{"formula": "Al(CH3)Cl adsorbed on Al/Rh-terminated RhAl(110)", "xc": "rev-vdW-DF2", "nearest surface Rh distance from adsorbate Al [Å]": 2.56, "shortest Al_ads–Al_surf distance [Å]": 2.83, "nearest surface Al distance from adsorbate Cl [Å]": 2.50, "Al–C bond length in the adsorbate [Å]": 1.96, "C–H bond length in the adsorbate [Å]": 1.10, "Al–Cl bond length in the adsorbate [Å]": 2.30}